## tetragonal intermetallic BaMgPb (P4/nmm, no. 129)
DFT-r2SCAN results
total magnetic moment per atom: 0.00 μB per atom

## rhombohedral MnCN<sub>2</sub> (R-3m, no. 166)
DFT-r2SCAN results
total magnetic moment per atom: 0.00 μB per atom

## orthorhombic Ga<sub>8</sub>Si (gallium silicide) (Pmna, no. 53)
DFT-r2SCAN results
total magnetic moment per atom: 0.00 μB per atom

## Tl3In2O5(OH)5 (Pmn21)
r²SCAN+rVV10 results
total magnetic moment per atom: 0.00 μB per atom

## monoclinic Mn<sub>11</sub>W<sub>3</sub>N<sub>14</sub> (manganese tungsten nitride) (C2, no. 5)
DFT-r2SCAN results
total magnetic moment per atom: 0.00 μB per atom

## orthorhombic intermetallic Co<sub>6</sub>Ni<sub>3</sub>In<sub>14</sub> (C222, no. 21)
DFT (LDA) results
remark: the magnetic order is undecided
total magnetic moment per atom: 0.00 μB per atom

## orthorhombic Rh<sub>4</sub>AsTe<sub>3</sub> (Pmm2, no. 25)
DFT-r2SCAN results
total magnetic moment per atom: 0.00 μB per atom

## CaY2S4 (I-4m2)
r²SCAN+rVV10 results
total magnetic moment per atom: 0.00 μB per atom

## orthorhombic BaCo<sub>2</sub>O<sub>4</sub> (barium cobalt oxide) (Cmc2<sub>1</sub>, no. 36)
DFT-r2SCAN results
total magnetic moment per atom: 0.00 μB per atom

## orthorhombic intermetallic Nb<sub>3</sub>InBi (Pmma, no. 51)
r²SCAN+rVV10 results
total magnetic moment per atom: 0.00 μB per atom

## monoclinic TaW<sub>2</sub>N<sub>5</sub> (tantalum tungsten nitride) (Pc, no. 7)
DFT-r2SCAN results
total magnetic moment per atom: 0.00 μB per atom

## SrCaSc2O5 (Pnma)
DFT-r2SCAN results
total magnetic moment per atom: 0.00 μB per atom

## monoclinic MoNiIrSi<sub>2</sub> (molybdenum nickel iridium silicide) (P2<sub>1</sub>/m, no. 11)
DFT-r2SCAN results
remark: the magnetic order is undecided
total magnetic moment per atom: 0.00 μB per atom

## BaIrO4 (P-1)
DFT-r2SCAN results
remark: the magnetic order is undecided
total magnetic moment per atom: 0.00 μB per atom

## tetragonal MgNb<sub>2</sub>B<sub>2</sub> (magnesium niobium boride) (P4/mbm, no. 127)
DFT-r2SCAN results
total magnetic moment per atom: 0.00 μB per atom

## orthorhombic NaLuGe (sodium lutetium germanide) (Pnma, no. 62)
DFT-r2SCAN results
total magnetic moment per atom: 0.00 μB per atom